Calculated properties

dissociation of gaseous WCl5⁺ into WCl4 and Cl⁺ | ωB97M-V//ωB97X-D3(BJ) (remark: not checked against measurements) | dissociation energy at 0 K: 6.81 eV
5-layer WS2 with AbA BcB AbA BaB AcA stacking, sites lettered from the bottom, anions in capitals | rev-vdW-DF2 with spin-orbit coupling (remark: not checked against measurements) | valence band maximum relative to the vacuum above (at Γ): -5.395 eV | share of the valence band maximum on layer 1 from the bottom: 8 % | share of the valence band maximum on layer 2 from the bottom: 35 % | share of the valence band maximum on layer 3 from the bottom: 34 % | share of the valence band maximum on layer 4 from the bottom: 19 % | share of the valence band maximum on layer 5 from the bottom: 5 %
the aqueous cleavage of the Ge-Ge bond of GeH2F-GeH3 (a cluster model of germanium) by HF, 3 further explicit waters, etchant at 1 mol/L, associative path | ωB97M-V/SMD//B3LYP-D4 (remark: this method missed its lab check; ωB97M-V's barriers for Ge and SiGe are far above those from measured etch rates) | Gibbs energy barrier at 25 °C (largest rise from the reactants or any minimum reached first): 138.1 kJ/mol | log10 of the Eyring rate per bond in s⁻¹ (25 °C, 1 mol/L of etchant): -11.4 | log10 of the second-order Eyring rate constant per bond in L mol⁻¹ s⁻¹ (25 °C, dilute limit): -11.4
amorphous Al2O3, reaction Al-O + HF → Al-F + H-O of one molecule with one Al-O bond, at one 1.88 Å bond picked for a low transition state, with the attacked Al bonded to 5 O, and the leaving O to 3 Al at angles of 94° and 131° to the bond | r²SCAN+rVV10 (remark: this method missed its lab check on reaction energies; a learned potential made the glass; other bonds change too; the search is unsure in glasses with a metal) | reaction energy (from the free gas and the empty glass, negative if favourable): -1.02 eV
Co(cyclo[CCHCHCHCH])(CO)2* dissociation to Co(CO)2* + cyclo[CCHCHCHCH]* over the Al/Co-terminated (110) facet of CoAl | harmonic transition-state theory on optB88-vdW//rev-vdW-DF2 (remark: the same calculation in rev-vdW-DF2 missed its lab check on barriers; no saddle, and the path may rise further) | log10 of the forward rate constant in s⁻¹ (200 °C): -0.6 | log10 of the forward rate constant in s⁻¹ (300 °C): 1.9 | log10 of the forward rate constant in s⁻¹ (400 °C): 3.7 | log10 of the backward rate constant in s⁻¹ (300 °C, per site at unit coverages): 6.4
zinc-blende GaAs in F-43m, Sn on Ga's site, charge +1, no free-carrier scattering, 1e20 defects/cm³ | r²SCAN + T-matrix and Boltzmann transport (remark: this method missed its lab check on dopants that give free carriers; the defect's scattering is probably a little low) | mean phonon-defect scattering rate from the force-constant change alone (0.5 THz): 0.0013 ns⁻¹ | mean phonon-defect scattering rate from the force-constant change alone (1 THz): 0.029 ns⁻¹ | mean phonon-defect scattering rate from the force-constant change alone (1.5 THz): 0.24 ns⁻¹ | mean phonon-defect scattering rate from the force-constant change alone (2 THz): 2.3 ns⁻¹ | mean phonon-defect scattering rate from the force-constant change alone (3 THz): 4.5 ns⁻¹ | mean phonon-defect scattering rate from the force-constant change alone (4 THz): 0.23 ns⁻¹
atomic Br adsorbed on Si-terminated C49-TiSi2(021) (axes a < c < b) | r²SCAN+rVV10//rev-vdW-DF2 (remark: the same calculation in rev-vdW-DF2 missed its lab check on binding energies) | harmonic free energy of adsorption at 10 Pa (200 °C): -2.39 eV | harmonic free energy of adsorption at 10 Pa (300 °C): -2.19 eV | harmonic free energy of adsorption at 10 Pa (400 °C): -1.98 eV
a-InGaZnO4 at a low density of 5.53 g/cm³, In atom (bonded to 6 O; 3.75 Å from the defect) at interstitial H (charge -1; as H on metal; nearest metals In at 1.8 Å, In at 2.3 Å, Ga at 3.2 Å, Zn at 3.5 Å and Ga at 3.5 Å) | r²SCAN (remark: not checked against measurements; a learned potential made the glass; usually not the lowest form at this charge; without the cell's charged background, about 0.2 eV higher per unit of positive charge; with the core hole its sign may differ) | initial-state In 1s binding-energy shift (relative to its element's mean in the defect-free film): -0.29 eV | initial-state In 1s binding-energy shift (relative to the same atom without the defect): -0.20 eV
gaseous ScBr3, name: scandium tribromide | ωB97X-D3(BJ) | zero-point energy: 0.075 eV
the gas-phase dissociative ionization e⁻ + MoMe(CO)2 → Mo(CO)2 + CH3⁺ + 2 e⁻ | PBE0-D3(BJ)//ωB97X-D3(BJ) (remark: not checked against measurements; a ground state's spin is unsure) | thermochemical threshold energy at 0 K: 12.52 eV
N on O's site in amorphous Ga-Zn oxide (Ga:Zn = 2:1), at an O site originally bonded to Ga at 1.82 Å, Ga at 1.84 Å, Zn at 1.95 Å | r²SCAN (remark: a learned potential made the glass; not checked against measurements, and a related check on crystals missed; a single hole may be bound too weakly; one site in one model) | transition level below conduction band (+1/0): 1.39 eV | transition level below conduction band (0/-1): 0.69 eV | transition level above valence band (+1/0): 0.65 eV | transition level above valence band (0/-1): 1.35 eV
in-layer Pd interstitial defect in free-standing ML 2H-MoS2 | r²SCAN+rVV10 (remark: the same atoms are lower as another defect; not checked against measurements) | formation energy when neutral (from fcc Pd): 6.86 eV
HfZrO4 in Pc, W on Hf's site next to interstitial O, polar orthorhombic phase, Hf and Zr in alternate (001) planes, charge 0, on the O site with 2 Hf at 2.04 to 2.13 Å and 1 Zr at 2.17 Å | r²SCAN (remark: such values missed their lab check) | initial-state O 1s binding-energy shift from the perfect crystal (one atom 3.0 Å from the defect's centre, the higher in value of 2 sorts there): 0.19 eV | initial-state O 1s binding-energy shift from the perfect crystal (one atom 3.1 Å from the defect's centre): 0.02 eV | initial-state O 1s binding-energy shift from the perfect crystal (one atom 3.2 Å from the defect's centre): -0.80 eV | initial-state O 1s binding-energy shift from the perfect crystal (one atom 3.4 Å from the defect's centre): 0.29 eV | initial-state O 1s binding-energy shift from the perfect crystal (one atom 3.6 Å from the defect's centre): -0.10 eV
monoclinic hafnia, cobalt on the hafnium site (CoHf), net spin 5 μB at charge 0 and 4 μB at charge -1 | DD-r²SCAN (remark: the same atoms are lower as another defect) | mass-weighted displacement ΔQ between the charge states (0/-1): 3.42 amu^½ Å | largest displacement of an atom between the charge states (0/-1): 0.24 Å
CCHCHCHC(C)O* + O* → CCHCHCC(C)O* + OH* on Ir(211) | harmonic transition-state theory on RPBE//rev-vdW-DF2 | log10 of the forward rate constant in s⁻¹ (200 °C, per site at unit coverages): -4.5 | log10 of the forward rate constant in s⁻¹ (300 °C, per site at unit coverages): -1.4 | log10 of the forward rate constant in s⁻¹ (400 °C, per site at unit coverages): 0.9 | log10 of the backward rate constant in s⁻¹ (300 °C, per site at unit coverages): -1.6
reaction CoCp2* → Co(cyclo[CCHCHCHCH])(Cp)* + H* on Co(0001) | optB88-vdW//rev-vdW-DF2 (remark: the same calculation in rev-vdW-DF2 missed its lab check; it probably has a faster way to split) | activation barrier from the adsorbed reactant: 0.40 eV | energy of the transition state relative to the gas-phase reactant: -1.04 eV